DFT results

Task: estimate the DFT-r2SCAN result for hydrogen at the sigma-3 (110) CSL twist boundary of body-centred cubic Mo (areal solute density 1/0.84 nm⁻²) (remark: not checked against measurements).
Answer: free-surface segregation energy from an interstitial site in bulk Mo (negative if bound) (solute left where the cleavage finds it) -1.39 eV